According to DFT-HSE06, AlB₂N₃ (space group P4̄m2) (at 3 GPa) has a volume change of -0.916 %.